With r2SCAN + spin-orbit coupling, we obtain for monoclinic AgAuCl4 in C2/c a valence-band spin-splitting energy of 0.00 meV, a linear spin-splitting coefficient for holes of 0.00 eV Å, a magnitude of the conduction-band spin splitting of 0.00 meV and a spin-splitting strength α in the conduction band of 0.00 eV Å.
Calculations on monoclinic Bi2CuPdO6 in P21/c with r2SCAN shifted to the HSE06 gap yield a static index of refraction (electronic only) of 3.01, an optical dielectric constant of 9.08, an optical constant n at 589 nm of 3.93, a Δn(λ → ∞) of 0.420, an optical anisotropy Δn (589 nm) of 1.293 and a direct optical absorption onset E_onset at 1 μm⁻¹ of 1.91 eV.
With r²SCAN, we obtain for monoclinic BaHfGe2O7 in C2 a volume per atom of 14.4 A^3/atom.
Calculations on monoclinic Zr6NbAl5 in P2/m with r²SCAN yield a bandwidth of hyperbolic dispersion of 0.00 eV and a mean imaginary part of the interband dielectric function from 800 to 2500 nm of 45.
Calculations on ZrRhIrPt in Pmmm with r²SCAN yield an absorption cross section per particle volume (C_abs/V) for a small sphere immersed in water, 400 to 700 nm of 8.0 μm²/μm³ and an absorption cross section per particle volume (C_abs/V) for a small sphere immersed in water, 700 to 1350 nm of 4.6 μm²/μm³.
With r²SCAN, we obtain for tetragonal La2MnRh3Sb4 in P-4m2 a calculated density of 8.43 g/cc.
Calculations on Sc2CrCo3 in P63/mmc with r²SCAN yield a Sc 3d partial density of states at the Fermi level per eV per Sc atom of 0.61, a Cr 3d partial density of states at the Fermi level per eV per Cr atom of 0.75 and a Co 3d partial density of states at the Fermi level per eV per Co atom of 0.65.
With r²SCAN, we obtain for rhombohedral RaSeF6 in R-3m an electron band mass of 2.10 m_e.
Calculations on B1 HoTe with r2SCAN+rVV10 yield a bulk modulus K of 74 GPa.
Calculations on Cs2AlU3O12 in R-3m with r²SCAN yield an imaginary dielectric function ε2 (interband only) at 3 eV of 1.4 and an imaginary dielectric function ε2 (interband only) at 5 eV of 2.2.
With r²SCAN, we obtain for monoclinic ErSbO4 in P21/c (remark: 4f levels left out) a calculated band gap of 3.28 eV.
Calculations on Ti6Pb2O in P-3m1 with r²SCAN yield a net magnetization of 0.00 μ_B/atom.
With r²SCAN, we obtain for LiPbRhF6 in P-31c an avg. Bader vol. (Li) of 3.0 Å³, an avg. Bader vol. (Pb) of 22.2 Å³, an avg. Bader vol. (Rh) of 12.0 Å³ and an avg. Bader vol. (F) of 14.9 Å³.
Calculations on rhombohedral CaSnI in R-3m with r2SCAN+rVV10 yield an electron effective mass for density of states calculations of 2.9 m_e, a Nc at 300 K of 1.2e+20 cm⁻³, a CB1–CB2 separation of 0.62 eV, a hole effective mass mh* of 0.50 m_e, a hole density-of-states effective mass of 0.50 m_e and a NV (300 K) of 8.8e+18 cm⁻³.
Calculations on orthorhombic Er2ReC2 in Pnma with r²SCAN yield a bulk modulus K of 137 GPa.
Calculations on orthorhombic UGeTe4 in Cmc21 with r2SCAN+rVV10 yield a volume per atom of 32.3 A^3/atom.